Formula  Space group  Method  Spectral extent of optical hyperbolicity [eV]  Average imaginary part of the interband relative permittivity (800–2500 nm)
CaCdPb  P-62m  r2SCAN  0.00  22
CrFeRh₆  P4/mmm  r2SCAN  0.00  81
Mn2Fe4Ga2C  P4/mmm  r2SCAN  0.00  31
Ca₂Pd₄InSi₃  P4̄m2  r2SCAN  0.00  39
Ca2Pd4AuSb3  P-4m2  r2SCAN  0.00  26
CaIn₈  I4/mmm  r2SCAN  0.00  101
CaPd7Bi2  I4/mmm  r2SCAN  0.00  40
LaRuAs₂  I4/mmm  r2SCAN  0.00  28
HfZrAuN  Cmcm  r2SCAN  0.00  32
Y₄PtPS₂  P2/m  r2SCAN  0.00  19
MgCu₂Zn₄  I4/mmm  r2SCAN  0.00  39
BaAg10Ga2  Fmmm  r2SCAN  0.00  53